First-principles data

r2SCAN, with independent particles run on LaO₄Pd₂ (space group I4₁/a) finished: thin-film extinction coefficient (k) at λ = 248 nm = 0.99, real part of the film's complex refractive index at 248 nm = 2.22
r2SCAN+U with the gap of HSE06, with independent particles run on CrLiO₄Ti (space group P4₃22) finished: thin-film extinction coefficient (k) at λ = 248 nm = 0.14, real part of the film's complex refractive index at 248 nm = 2.39
r2SCAN, with independent particles run on OsV (space group Pm3̄m) finished: thin-film extinction coefficient (k) at λ = 248 nm = 3.77, real part of the film's complex refractive index at 248 nm = 1.73
r2SCAN, with independent particles run on Fe3Al (space group Fm-3m) finished: thin-film extinction coefficient (k) at λ = 248 nm = 1.86, real part of the film's complex refractive index at 248 nm = 1.56
r2SCAN+rVV10, with independent particles run on shandite Rh3Sn2S2 (space group R-3m) finished: thin-film extinction coefficient (k) at λ = 248 nm = 2.32, real part of the film's complex refractive index at 248 nm = 1.99
r2SCAN, with independent particles run on AgHg₁₂ (space group Im3̄) finished: thin-film extinction coefficient (k) at λ = 248 nm = 1.84, real part of the film's complex refractive index at 248 nm = 0.64
r2SCAN, with independent particles run on Hf₅N₈Sc₃ (space group R3̄m) finished: thin-film extinction coefficient (k) at λ = 248 nm = 0.82, real part of the film's complex refractive index at 248 nm = 2.58
r2SCAN, with independent particles run on InS₂Ta (space group P6̄m2) finished: thin-film extinction coefficient (k) at λ = 248 nm = 1.47, real part of the film's complex refractive index at 248 nm = 2.76
r2SCAN, with independent particles run on FeIr₄ (space group I4/m) finished: thin-film extinction coefficient (k) at λ = 248 nm = 3.10, real part of the film's complex refractive index at 248 nm = 1.28
r2SCAN, with independent particles run on TmCu4Ag (space group F-43m) finished: thin-film extinction coefficient (k) at λ = 248 nm = 1.95, real part of the film's complex refractive index at 248 nm = 1.45
r2SCAN+U with the gap of HSE06, with independent particles run on CdCu₉O₂₆Rb₂V₆ (space group Pm) finished: thin-film extinction coefficient (k) at λ = 248 nm = 0.55, real part of the film's complex refractive index at 248 nm = 2.61
r2SCAN, with independent particles run on In₃MnPt₁₂ (space group Im3̄m) finished: thin-film extinction coefficient (k) at λ = 248 nm = 1.89, real part of the film's complex refractive index at 248 nm = 1.69
r2SCAN+U, with independent particles run on ClCu₆ErO₈ (space group Fm3̄m) finished: thin-film extinction coefficient (k) at λ = 248 nm = 0.58, real part of the film's complex refractive index at 248 nm = 1.65
r2SCAN, with independent particles run on As₂Pd₂Sr (space group I4/mmm) finished: thin-film extinction coefficient (k) at λ = 248 nm = 1.44, real part of the film's complex refractive index at 248 nm = 2.05
r2SCAN with the gap of HSE06, with independent particles run on FeKO₂ (space group I4̄2d) finished: thin-film extinction coefficient (k) at λ = 248 nm = 0.59, real part of the film's complex refractive index at 248 nm = 2.58
r2SCAN, with independent particles run on 1T-SiTe₂ (space group P3̄m1) finished: thin-film extinction coefficient (k) at λ = 248 nm = 3.07, real part of the film's complex refractive index at 248 nm = 1.96